Simulation summary

We ran ωB97M(2)//PBE0-D3(BJ) on the gas-phase reaction Ta(nPr)Cl4 → TaHCl4 + propene (remark: not checked against measurements; the saddle lies below the separated products) and found that its enthalpy of activation at 298 K (one step) is 87.6 kJ/mol.